DFT results

At the r2SCAN level, monoclinic Ag3Cd2PuO6 [C2/m, no. 12] shows a theoretical Eg of 0.8 eV.

According to r2SCAN, tetragonal RhPd2In4 [I4/mmm, no. 139] has a per-atom electron population of the occupied In(5p) states of 2.0 and an occupied In 5p band center relative to the Fermi level of -3.76 eV.

At the r2SCAN level, orthorhombic Tl2Ca3O6 [Pbam, no. 55] shows an effective mass of electrons of 0.35 m_0.

According to r2SCAN, rhombohedral Sc4Ag2GaAl [R-3m, no. 166] has a Sc 3d PDOS at EF (states/eV/Sc atom) of 0.91, an Ag 4d PDOS at EF (states/eV/Ag atom) of 0.077, a Ga 4s PDOS at EF (states/eV/Ga atom) of 0.005, a Ga 4p PDOS at EF (states/eV/Ga atom) of 0.15 and an Al 3p PDOS at EF (states/eV/Al atom) of 0.12.

According to r2SCAN, orthorhombic FeAsSe [Pmn21, no. 31] has a volume of 16 Å3/atom.

According to r2SCAN, tetragonal ScIr2Zn [P4/mmm, no. 123] has a Sc 3d PDOS at EF (states/eV/Sc atom) of 0.31, an Ir 5d PDOS at EF (states/eV/Ir atom) of 0.71 and a Zn 3d PDOS at EF (states/eV/Zn atom) of 0.016.

According to r2SCAN, SrAuZnGe2 [I-4m2] has an interband imaginary permittivity ε″ at 0.5 eV of 15, an interband imaginary permittivity ε″ at 0.75 eV of 18, an interband imaginary permittivity ε″ at 1 eV of 15, an interband imaginary permittivity ε″ at 1.25 eV of 15, an interband imaginary permittivity ε″ at 1.5 eV of 18 and an interband imaginary permittivity ε″ at 2 eV of 15.

At the r2SCAN level, tetragonal HfAg2Zn3 [P4/mmm, no. 123] shows a per-atom electron population of the occupied Hf(5d) states of 3.6, an occupied Hf 5d band center relative to the Fermi level of -1.84 eV, a per-atom electron population of the occupied Ag(4d) states of 9.9, an occupied Ag 4d band center relative to the Fermi level of -5.34 eV, a per-atom electron population of the occupied Zn(3d) states of 10 and an occupied Zn 3d band center relative to the Fermi level of -7.60 eV.